First-principles data

We ran LAK on r²SCAN geometries on an O atom (bonded to 4 In at 2.09 to 2.28 Å) in a-InGaO (In:Ga = 2:1) (defect-free, quenched sample 1) (remark: such values missed their lab check; a learned potential made the glass) and found that its quadrupole coupling C_Q of ¹⁷O is 1.77 MHz. We ran LAK on r²SCAN geometries on an O atom (bonded to 2 In and 1 Zn; 3.17 Å from the defect) at interstitial H (charge -1; as H on metal; nearest metals Ga at 1.6 Å, Zn at 2.4 Å, Zn at 2.4 Å, Zn at 2.8 Å and In at 3.0 Å) in amorphous InGaZnO4 of low density (5.24 g/cm³) (remark: such values missed their lab check; a learned potential made the glass; usually not the lowest form at this charge) and found that its quadrupole coupling C_Q of ¹⁷O is 3.99 MHz.